Computed values

When ZrO₂ in the tetragonal P42/nmc phase with 3.12% barium and 3.12% molybdenum substitution on the cation sublattice (fully relaxed Zr₃₀BaMoO₆₄ supercell, one special quasi-random structure) is calculated with r2SCAN+rVV10, the density is 6.048 g/cm³ and the effective polar phonon frequency is 223 cm-1.

When ZrO₂ in the tetragonal P42/nmc phase with 6.25% strontium and 12.5% tantalum substitution on the cation sublattice (fully relaxed Zr₂₆Ta₄Sr₂O₆₄ supercell, one special quasi-random structure) is calculated with r2SCAN+rVV10 (remark: the tetragonal cell is distorted, and is tetragonal only on average; the atoms moved further after the cell was relaxed, which leaves some stress), the density is 6.451 g/cm³ and the effective polar phonon frequency is 234 cm-1.

When (Y, V) co-doped monoclinic HfO₂ (P21/c) with 3.12% Y and 3.12% V on the cation sites (fully relaxed Hf₃₀YVO₆₄ supercell, one special quasi-random structure) is calculated with r2SCAN+rVV10, the density is 9.882 g/cm³ and the effective polar phonon frequency is 330 cm-1.

When solid Li4(C4F9O)4 (C4F9O has SMILES [O-]C(C(F)(F)F)(C(F)(F)F)C(F)(F)F) (molecular solid crystallizing in P21/c, primitive cell containing 4 formula units) is calculated with rev-vdW-DF2, the density is 2.175 g/cm³ and the lattice constant along the unique axis is 11.075 Å.

We ran DFT-PBEsol on Co randomly substituted for Ru in hexagonal Ru (space group P6₃/mmc, #194) (12.0 per 100 host sites, ferromagnetic initial configuration) and found that its density is 12.4 g/cm³ and its volume change from the perfect crystal with as many sites (uncertain by 0.5 points or more) is -2.7 %.

We ran r2SCAN+rVV10 on tetragonal (P42/nmc) ZrO₂:V,N with V at a cation-site fraction of 3.12% and N at an anion-site fraction of 1.56% (fully relaxed Zr₃₁VO₆₃N supercell, one special quasi-random structure) and found that its density is 6.037 g/cm³ and its effective polar phonon frequency is 219 cm-1.

When Fe(hfac)2(s) (disordered molecular crystal modeled as ordered, space group C2/c, 4 formula units in the primitive cell) is calculated with rev-vdW-DF2, the density is 2.125 g/cm³ and the lattice constant along the unique axis is 7.512 Å.

When Sb randomly substituted for Mo in cubic Mo (space group Im3̄m, #229) (N_defects/N_sites = 3.0/100) is calculated with DFT-PBEsol, the density is 10.5 g/cm³ and the volume change from the perfect crystal with as many sites (uncertain by 0.5 points or more) is 0.8 %.

When (Si, Ce) co-doped monoclinic HfO₂ (P21/c) with 3.12% Si and 3.12% Ce on the cation sites (fully relaxed Hf₃₀SiCeO₆₄ supercell, one special quasi-random structure) is calculated with r2SCAN+rVV10, the density is 9.857 g/cm³ and the effective polar phonon frequency is 342 cm-1.

We ran rev-vdW-DF2 on solid Mo(C11H19N2)2(NtBu)Cl2 (C11H19N2 has SMILES CC(C)(C)c1cc(C(C)(C)C)[n-]n1) (disordered molecular crystal modeled as ordered, space group P21/c, 4 formula units in the primitive cell) and found that its density is 1.313 g/cm³ and its lattice constant along the unique axis is 17.081 Å.

When the polar Pca2₁ phase of Hf₀.₇₅Zr₀.₂₅O₂ with 12.5 cat.% Ga and compensating vacancies on 3.12% of O sites (fully relaxed Hf₂₁Zr₇Ga₄O₆₂ supercell, one special quasi-random structure) is calculated with r2SCAN+rVV10, the density is 8.857 g/cm³ and the effective polar phonon frequency is 291 cm-1.

When Hf₀.₅Zr₀.₅O₂ in the tetragonal P42/nmc phase with 6.25% zinc and 6.25% tungsten substitution on the cation sublattice (fully relaxed Hf₁₄Zr₁₄Zn₂W₂O₆₄ supercell, one special quasi-random structure) is calculated with r2SCAN+rVV10 (remark: the tetragonal cell is distorted, and is tetragonal only on average), the density is 8.219 g/cm³.

When P42/nmc tetragonal Hf₀.₅Zr₀.₅O₂, Li on 6.25% of cation sites, compensating O vacancies on 4.69% of O sites (fully relaxed Hf₁₅Zr₁₅Li₂O₆₁ supercell, one special quasi-random structure) is calculated with r2SCAN+rVV10 (remark: the tetragonal cell is distorted, and is tetragonal only on average; nearer to cubic than to tetragonal), the density is 7.865 g/cm³.

We ran rev-vdW-DF2 on solid Gd(bipy)(hfac)3 (P1̄ molecular crystal, 4 f.u. per primitive unit cell, hypothetical packing using the Tb analogue as template, disorder reduced to one ordered configuration) and found that its density is 2.075 g/cm³.

We ran r2SCAN+rVV10 on monoclinic (P21/c) Hf0.5Zr0.5O2 with Y on 6.25% of the cation sites and Cl on 3.12% of the anion sites (stress-free, one quasi-random Hf15Zr15Y2O62Cl2 cell) and found that its density is 7.789 g/cm³ and its effective polar phonon frequency is 335 cm-1.

We ran DFT-PBEsol on antisite disorder in Ni2Al3 (space group P-3m1) (long-range order parameter 0.50, where 1 is ordered and 0 random) (remark: the lattice partly rebuilt itself on relaxing; not fully relaxed) and found that its density is 4.82 g/cm³ and its volume change from the perfect crystal with as many sites (uncertain by 0.5 points or more) is 1.5 %.